DFT results

In3Al3N2As4 (space group P3m1) | PBEsol | ρ: 4.999 g/cm3 | mean distance to the closest neighbouring atom: 2.285 angstrom | a: 3.856 angstrom | c-axis length: 19.43 angstrom | average nearest-neighbor distance at the 4-coordinate As site: 2.490 angstrom
Al4As3Sb (space group Cm) | PBEsol | ρ: 3.861 g/cm3 | mean distance to the closest neighbouring atom: 2.487 angstrom | a: 15.21 angstrom | b: 4.097 angstrom | c-axis length: 7.085 angstrom | β (conventional cell): 117.7 deg
GaN (space group P63/mmc), started as NiAs type | PBE | ρ: 6.953 g/cm3 | mean distance to the closest neighbouring atom: 2.155 angstrom | a: 3.009 angstrom | c-axis length: 5.101 angstrom | shortest distance between gallium and a neighbouring atom: 2.155 angstrom; vs expt.: GaN (zincblende, wurtzite): density = 6.1 g/cm³ (300 K)
InAl2N2As (space group I-4m2) | LDA | ρ: 4.943 g/cm3 | mean distance to the closest neighbouring atom: 2.059 angstrom | a: 3.464 angstrom | c-axis length: 15.21 angstrom | average nearest-neighbor distance at the 4-coordinate In site: 2.155 angstrom
CaZnSSe (space group P3m1) | LDA | ρ: 3.589 g/cm3 | mean distance to the closest neighbouring atom: 2.455 angstrom | a: 4.057 angstrom | c-axis length: 14.05 angstrom | average nearest-neighbor distance at the 4-coordinate Ca site: 2.683 angstrom
indium gallium aluminum selenide (InGa2AlSe6) (space group Cm) | PBE | ρ: 4.766 g/cm3 | mean distance to the closest neighbouring atom: 2.468 angstrom | a: 18.87 angstrom | b: 3.831 angstrom | c-axis length: 7.401 angstrom | β (conventional cell): 100.4 deg
chromium tungsten nitride (CrWN2) (space group P3m1), P3m1 ordered phase, 6% dissimilar pairs | PBE | ρ: 11.80 g/cm3 | mean distance to the closest neighbouring atom: 2.096 angstrom | a: 2.796 angstrom | c-axis length: 21.93 angstrom
MgAuBi intermetallic (space group P4/nmm) | PBEsol | ρ: 10.15 g/cm3 | mean distance to the closest neighbouring atom: 2.850 angstrom | a: 4.707 angstrom | c-axis length: 6.354 angstrom | average nearest-neighbor distance at the 12-coordinate Au site: 3.039 angstrom
iron selenide (space group P63/mmc) | PBEsol | ρ: 7.637 g/cm3 | mean distance to the closest neighbouring atom: 2.458 angstrom | a: 3.721 angstrom | c-axis length: 4.889 angstrom | average nearest-neighbor distance at the 8-coordinate Fe site: 2.465 angstrom; vs expt.: density = 6.7 g/cm³ (hexagonal, 298 K), a = 3.6, c = 5.9 Å (NiAs type, given for 50-53 at% Se)
CaCo2SnO6 (space group R32) | PBEsol | ρ: 6.317 g/cm3 | mean distance to the closest neighbouring atom: 1.940 angstrom | a: 5.263 angstrom | c-axis length: 12.25 angstrom | average nearest-neighbor distance at the 3-coordinate Sn site: 2.071 angstrom
Ga2AlNSb2 (space group P3m1) | PBE | ρ: 4.966 g/cm3 | mean distance to the closest neighbouring atom: 2.318 angstrom | a: 4.044 angstrom | c-axis length: 10.01 angstrom | average nearest-neighbor distance at the 4-coordinate N site: 2.249 angstrom
CuNi7 intermetallic (space group Fm-3m) | PBE | ρ: 8.974 g/cm3 | mean distance to the closest neighbouring atom: 2.494 angstrom | a: 7.055 angstrom | average nearest-neighbor distance at the 12-coordinate Cu site: 2.494 angstrom